Calculated properties

Formula; Space group; System; Method; Remark; Result
MgMoPt6; P4/mmm; neutral Mg(Pt) (next to 4 Mo and 8 Pt), 32-atom cell; r²SCAN; -; density of states within about 0.4 eV of the Fermi energy 0.584 states/eV per atom
Pt2RhTa3; P4/mmm; -; PBEsol; -; "density of states within about 0.4 eV of the Fermi energy 0.642 states/eV per atom; arithmetic mean of the Voigt and Reuss shear moduli 116.5 GPa; Hill-averaged Young's modulus 305.4 GPa; elastic constant C11 479.8 GPa; elastic constant C12 129.7 GPa; elastic constant C13 182.7 GPa"
Se4TiZr; P2/m; -; GFN1-xTB (tight binding); -; density of states within about 0.4 eV of the Fermi energy 1.212 states/eV per atom
iridium(IV) sulfide; Pa-3; -; HSE06; -; density of states within about 0.4 eV of the Fermi energy 0.589 states/eV per atom
Nb3W; R-3m; neutral W(Nb), 32-atom cell; PBEsol; -; density of states within about 0.4 eV of the Fermi energy 1.081 states/eV per atom
FeRh4Si2; R-3m; Zn(Fe), 1 in 4; LDA; -; "density of states within about 0.4 eV of the Fermi energy 0.563 states/eV per atom; spin polarization P close to the Fermi level -36.87 %; net spin magnetisation per cell 12 μ_B; maximum atom-resolved spin moment 3.064 μ_B"
Ba2InSr; P4mm; -; HISS; -; density of states within about 0.4 eV of the Fermi energy 0.982 states/eV per atom
MoS2Se2Ta; P3m1; neutral Mo(i), 36-atom cell; r²SCAN+rVV10; doubtful: the cells may differ in a second way, such as a distortion that only some of them made, so their differences needn't come from the stated change; density of states within about 0.4 eV of the Fermi energy 0.402 states/eV per atom
Fe2TiZr; P4/mmm; -; HISS; doubtful: the average over energy may be far from the value at the Fermi level itself, and can even change the other way; density of states within about 0.4 eV of the Fermi energy 0.140 states/eV per atom
S4Sc8Se3; C2/m; neutral Se(i), 30-atom cell; LDA; -; density of states within about 0.4 eV of the Fermi energy 0.516 states/eV per atom
CoGeMn2; P4/mmm; In(Ge), 1 in 8; LDA; -; "density of states within about 0.4 eV of the Fermi energy 1.139 states/eV per atom; spin polarization P close to the Fermi level 1.73 %; net spin magnetisation per cell 38.86 μ_B; maximum atom-resolved spin moment 2.097 μ_B"
GeSiSn3; Imma; -; SOGGA; -; "density of states within about 0.4 eV of the Fermi energy 0.134 states/eV per atom; alloy formation enthalpy from the Imma parent compounds Sn3Si2 and Sn3Ge2 3.926 meV atom⁻¹"
Ba2CaSr; F-43m; neutral Ba(Sr), 32-atom cell; HSEsol; -; density of states within about 0.4 eV of the Fermi energy 1.223 states/eV per atom
Ca5Sn10Sr; Amm2; -; HISS; -; "density of states within about 0.4 eV of the Fermi energy 0.315 states/eV per atom; alloy formation enthalpy from the Cmcm parent compounds Sr3Sn5 and Ca3Sn5 9.738 meV atom⁻¹"
GaLa3O; C2/m; -; HSE06; -; density of states within about 0.4 eV of the Fermi energy 0.652 states/eV per atom
C2TiW; Pmm2; -; LDA; -; density of states within about 0.4 eV of the Fermi energy 0.761 states/eV per atom
Ca4RhAg3; R-3m; -; HSE06; -; density of states within about 0.4 eV of the Fermi energy 0.392 states/eV per atom
SiTi2; I4/mcm; -; PBEsol; -; density of states within about 0.4 eV of the Fermi energy 0.666 states/eV per atom
vanadium(IV) oxide(R); -; H(O), 1 in 16; HSE06; -; "density of states within about 0.4 eV of the Fermi energy 0.013 states/eV per atom; net spin magnetisation per cell 9 μ_B; maximum atom-resolved spin moment 1.559 μ_B"
Ge4Si9Sn; R3m; neutral V(Ge) (next to 1 Ge and 3 Si), 42-atom cell; HSE06; -; density of states within about 0.4 eV of the Fermi energy 0.124 states/eV per atom
GaHfPt6; P4/mmm; neutral V(Pt) (next to 4 Ga and 8 Pt), 32-atom cell; PBEsol; -; density of states within about 0.4 eV of the Fermi energy 0.454 states/eV per atom
La10In3Sb3; P-62m; neutral In interstitial, 32-atom cell; MS1; -; density of states within about 0.4 eV of the Fermi energy 0.971 states/eV per atom
InN2Sc3; P63/mmc; P(N), 25% P; HSE06; -; density of states within about 0.4 eV of the Fermi energy 0.258 states/eV per atom
BaCu2P2; Cmme; Te substituting for P (4-fold site), 1 in 12; r²SCAN; -; density of states within about 0.4 eV of the Fermi energy 0.351 states/eV per atom